[PBEsol at r²SCAN's lattice] InGaZnO4 (IGZO) [P2/m, No. 10], Si–Si defect pair (Si_{Ga}–Si_{Ga}), Ga and Zn ordered in rows, charge +2, Ci but nearly C2h symmetry: mean Si–O bond length over 4 bonds for the other of the two Si atoms in the defect = 1.664 Å, mean Si–O distance (one Si of the defect pair to 4 O neighbours) = 1.664 Å